DFT results

Compound  Case  Theory  Remark  Isotropic part of the ¹¹⁵In hyperfine interaction [MHz]  ¹¹⁵In anisotropic HF coupling A_aniso (A∥ = A_iso + 2A_aniso) [MHz]
c-indium oxide  phosphorus dopant on an oxygen site (P_O), charge +2, spin 1/2, about C1 symmetry, nucleus: In with 5 O at 2.09 to 2.22 Å and 1 P at 2.64 Å, 2.64 Å from the atom with the most spin  PBEsol on HSE06 geometries  this charge is never the stable one; the isotropic part lacks core polarization  50.6  11.8